Computed values

G0W0 from r2SCAN gives SiO2 [Cm] a computed excess of the least direct gap over the band gap by G0W0, before the exciton of 0.00 eV.